First-principles data

Formula  Space group  Method  Result
LaFeC2  Amm2  r²SCAN + spin-orbit coupling  m_orb(Fe) for M ∥ [0 0.32 1] 0.044 Bohr magnetons; m_orb(Fe) for M ∥ a 0.029 Bohr magnetons
TaNiVS4  Imma  r²SCAN + spin-orbit coupling  μ_orb of Ta (spins ∥ b) -0.030 Bohr magnetons